Q: What does B3LYP-D4/C-PCM give for the aqueous cleavage of the Si-O bond of Si(OH)3-OSiH3 (a cluster model of SiO2) by H3PO4 (4 further explicit waters, etchant at 1 mol/L, associative path) (remark: this method missed its lab check)?
A: The Gibbs free energy rise ΔG (25 °C, between the two barrier-defining points of ωB97M-V) is 64.2 kJ mol⁻¹.

Task: estimate the B3LYP-D4/C-PCM result for aq. HO$_2$⁻ oxidation of Ga(OH)$_2$(H$_2$O)-PH$_2$ (Ga-P bond, cluster model for GaP) (3 additional explicit water molecules, 1 M etchant, stepwise oxidation) (remark: this method missed its lab check; the metal has fewer neighbors than in many solids, so may react far more easily than its film; the metal may hold too few waters; ωB97M-V's barriers on metals are below measured ones).
Answer: Gibbs free energy rise ΔG (25 °C, between the two barrier-defining points of ωB97M-V) 84.4 kJ mol⁻¹

Q: What does B3LYP-D4/C-PCM give for acid hydrolysis of the Si–O bond in the SiO$_2$ cluster model Si(OSiH$_3$)(OH)$_2$-OSiH$_3$ by aqueous H$_3$O⁺ (1 M etchant, 4 more waters treated explicitly, associative channel) (remark: this method missed its lab check; probably too high, as the hydronium must stay beside the bond)?
A: The Gibbs free energy rise ΔG (25 °C, between the two barrier-defining points of ωB97M-V) is 89.0 kJ mol⁻¹.

Q: What does B3LYP-D4/C-PCM give for the aqueous oxidation of the Ge-H bond of Ge(SiH3)3-H (a cluster model of SiGe) by H2O2 with HCl (3 further explicit waters, etchant at 1 mol/L, its parts already together, one-step oxidation) (remark: this method missed its lab check; ωB97M-V's barriers for Ge and SiGe are far above those from measured etch rates)?
A: The Gibbs free energy rise ΔG (25 °C, between the two barrier-defining points of ωB97M-V) is 101.5 kJ mol⁻¹.

Task: estimate the B3LYP-D4/C-PCM result for the aqueous oxidation of the Ge-H bond in GeH$_3$-H by H$_2$O$_2$ with HF (+3 explicit H2O, [preassociated etchant] = 1 M, one-step oxidation) (remark: this method missed its lab check; B3LYP-D4 and ωB97M-V disagree, so the saddle may be misplaced; ωB97M-V's barriers for Ge and SiGe are far above those from measured etch rates).
Answer: Gibbs free energy rise ΔG (25 °C, between the two barrier-defining points of ωB97M-V) 110.7 kJ mol⁻¹

Q: What does B3LYP-D4/C-PCM give for the aqueous cleavage of the Si-N bond of Si(CH3)2(NH2)-NHSiH3 (a cluster model of SiCN) by water (helped by NH3) (3 further explicit waters, etchant at 1 mol/L, associative path) (remark: this method missed its lab check; ωB97M-V's Si-N barriers are far below those from measured etch rates)?
A: The Gibbs free energy rise ΔG (25 °C, between the two barrier-defining points of ωB97M-V) is 82.3 kJ mol⁻¹.

Task: estimate the B3LYP-D4/C-PCM result for the HO$_2$⁻-mediated cleavage of the Si-N bond of the silicon nitride cluster model Si(NHSiH$_3$)$_2$(OH)-NHSiH$_3$ in water, the O-O bond of HO$_2$⁻ staying intact (1 M etchant, 3 more waters treated explicitly, associative channel) (remark: this method missed its lab check; ωB97M-V's Si-N barriers are far below those from measured etch rates).
Answer: Gibbs free energy rise ΔG (25 °C, between the two barrier-defining points of ωB97M-V) 70.6 kJ mol⁻¹

Q: What does B3LYP-D4/C-PCM give for H$_3$PO$_4$-assisted hydrolysis of the Si–N bond in the SiCN cluster model SiF$_3$-N(CH$_3$)$_2$ in aqueous solution (1 M etchant, 3 more waters treated explicitly, associative channel) (remark: this method missed its lab check; rough, as its top isn't a saddle; ωB97M-V's Si-N barriers are far below those from measured etch rates)?
A: The Gibbs free energy rise ΔG (25 °C, between the two barrier-defining points of ωB97M-V) is 70.4 kJ mol⁻¹.

Q: What does B3LYP-D4/C-PCM give for the aqueous cleavage of the B-O bond of B(OH)F-OSi(OH)3 (a cluster model of borosilicate glass) by HO2⁻ (keeping its O-O bond) (1 M etchant, 3 more waters treated explicitly, associative channel) (remark: this method missed its lab check)?
A: The Gibbs free energy rise ΔG (25 °C, between the two barrier-defining points of ωB97M-V) is 85.0 kJ mol⁻¹.

Task: estimate the B3LYP-D4/C-PCM result for the Si–N bond-breaking reaction of Si(NHSiH$_3$)F$_2$-NHSiH$_3$ (a cluster representing silicon nitride) with F⁻ and NH$_4$⁺ in water (3 additional explicit water molecules, 1 M preassociated etchant, associative pathway) (remark: this method missed its lab check; a lower path may exist; ωB97M-V's Si-N barriers are far below those from measured etch rates).
Answer: Gibbs free energy rise ΔG (25 °C, between the two barrier-defining points of ωB97M-V) 61.1 kJ mol⁻¹

Task: estimate the B3LYP-D4/C-PCM result for the aqueous cleavage of the Si-O bond of Si-OH at a corner of the cage Si4O6, whose other corners bear H (a cluster model of SiO2) by water (microsolvated by 3 additional waters, in pure water, associative channel) (remark: this method missed its lab check).
Answer: Gibbs free energy rise ΔG (25 °C, between the two barrier-defining points of ωB97M-V) 37.0 kJ mol⁻¹

Q: What does B3LYP-D4/C-PCM give for the aqueous cleavage of the Si-N bond of Si(OH)3-NHSi(CH3)3 (a cluster model of SiCN) by water (helped by H3PO4) (3 further explicit waters, etchant at 1 mol/L, associative path) (remark: this method missed its lab check; ωB97M-V's Si-N barriers are far below those from measured etch rates)?
A: The Gibbs free energy rise ΔG (25 °C, between the two barrier-defining points of ωB97M-V) is 48.4 kJ mol⁻¹.